Computed values

compound; case; method; remark; result
slab model of the orthorhombic Pca21 HfO2 (111) surface (free-standing, 5 cation layers); polar along c, each face carrying 4 H2O per 45 Å² cell, with 1 H⁺ fewer on the positive face and 1 more on the negative face; r²SCAN+rVV10; "not checked against measurements; some molecules are loosely bound and turn easily; sensitive to the arrangement of H; the k-mesh can miss a band edge"; "electron affinity (from the bulk band edge, polarization's positive face) 1.25 eV; electron affinity (from the bulk band edge, polarization's negative face) 0.25 eV"
a free-standing (011) film of 8 cation layers cut from monoclinic (P21/c) ZrO2; with 1 NH3 taken up on each face per 38 Å² cell; one-shot HSE06 on r²SCAN+rVV10 orbitals and geometries; "not checked against measurements; sensitive to the arrangement of H; the k-mesh can miss a band edge"; electron affinity (from the bulk band edge, mean of both faces) 1.53 eV
a free-standing (001) film of 6 cation layers cut from polar orthorhombic (Pca21) Hf0.5Zr0.5O2; polar axis c, Hf and Zr in alternate planes, with 2 NH3 taken up on each face per 26 Å² cell, faces named by its polarization as cut; HSE06 on r²SCAN+rVV10 geometries; "not checked against measurements; the lowest empty level may be a vacuum state; the film left that phase as it relaxed, and what it became depends on the search; sensitive to the arrangement of H; the k-mesh can miss a band edge"; "electron affinity (polarization's positive face) 0.54 eV; electron affinity (polarization's negative face) 1.75 eV; calculated band gap (counting any surface states) 3.87 eV"